Calculated properties

Formula & Space group & Functional & Computed bandgap [eV] \\
\hline
C$_{12}$H$_{10}$Br$_2$ZnN$_2$O$_4$ & P-1 & rVV10 & 1.71 \\